A neutral Ir-site vacancy in Hf<sub>2</sub>Cr<sub>3</sub>Ir (space group #194) (36-atom cell, from the pure elements) was studied in MS0 (remark: doubtful: it includes the strain energy of another functional's geometry), where its energy of formation equals 5.1 eV.